HSE run on RbMnSbTe3 (space group P21/m) finished: theoretical energy gap = 1.5 eV